formula; theory; total energy change from the initial state [eV]
Si: silicon with 2 B and 1 Pt added, and 1 Si removed, in charge state −2, structure 6138f1; PBEsol; -0.94